At the r2SCAN level, V2MoO8 [Cmm2] (uniaxial strain ε = +1% along [100]) shows a strain energy of 0.891 meV atom⁻¹ and an applied uniaxial stress (σ > 0 for tension) of 2.200 GPa.

At the r2SCAN level, Al4As3Sb [Pmm2] (under biaxial strain of +1% in the (001) plane, other dimensions fixed) shows a strain energy of 2.361 meV atom⁻¹ and a half-trace of the in-plane stress tensor (compression negative) of 1.525 GPa.

According to optPBE-vdW, AlB2N3 [P3m1] (-0.5% uniaxial strain along [11-20]) has a strain energy of 0.298 meV atom⁻¹ and an applied uniaxial stress (σ > 0 for tension) of -2.369 GPa.

According to LDA, GeSi2 [I41/amd] (+0.8% biaxial strain in the (001) plane) has a strain energy of 1.280 meV atom⁻¹ and a half-trace of the in-plane stress tensor (compression negative) of 1.264 GPa.